Computed values

1. SiO2 [C2221]: DFT-HSE06 theoretical band gap 7.5 eV; vs experiment: SiO2 (quartz, P3121): band gap 9.0 eV (approximate)